We ran optB88-vdW//rev-vdW-DF2 on the reaction Ru(dmpd)* → Ru(CH3C(CH2)CHC(CH2)CH2)* + H* on Ru(10-15) (dmpd: 2,4-dimethylpentadienyl) (remark: this method puts whole depositions too far uphill) and found that its ΔE_rxn (species adsorbed separately) is -0.13 eV. When the reaction cyclo[CH2CH2CH2CH2CH2]* → cyclo[CH2CH2CH2CH2CH]* + H* on Mo(110) is calculated with rev-vdW-DF2 (remark: not checked against measurements), the ΔE_rxn (species adsorbed separately) is -0.70 eV. We ran r2SCAN+rVV10 on the reaction O-H* + CoCp2 → O-Co(C5H5)* + CpH (CoCp2 = bis(cyclopentadienyl)cobalt) on SiOCH model surface of methylated a-SiO2 (2.8 Si-CH3/nm², 1.4 OH/nm²) (1.45 nm² of surface per supercell) (remark: not checked against measurements; one patch of a glass that a learned potential made; the slab may have a lower form) and found that its energy change of reaction from isolated reactants to adsorbed products is -0.44 eV and its ΔE_r for non-interacting reactants going to non-interacting products, with the surface annealed is 0.68 eV.